{"formula": "AgPd3La2Sb4", "sg": "P-4m2", "xc": "r2SCAN", "reflectance (450 nm) [%]": 49, "reflectance (550 nm) [%]": 50, "reflectance (633 nm) [%]": 50, "reflectance (650 nm) [%]": 49}
{"formula": "Pt4PdBa2Ge3", "sg": "P-4m2", "xc": "r2SCAN", "reflectance (450 nm) [%]": 43, "reflectance (550 nm) [%]": 47, "reflectance (633 nm) [%]": 50, "reflectance (650 nm) [%]": 51}
{"formula": "SrPtSi3", "sg": "I4mm", "xc": "r2SCAN", "reflectance (450 nm) [%]": 44, "reflectance (550 nm) [%]": 45, "reflectance (633 nm) [%]": 53, "reflectance (650 nm) [%]": 55}
{"formula": "SrNi4Si6", "sg": "I-42m", "xc": "r2SCAN", "reflectance (450 nm) [%]": 55, "reflectance (550 nm) [%]": 54, "reflectance (633 nm) [%]": 46, "reflectance (650 nm) [%]": 44}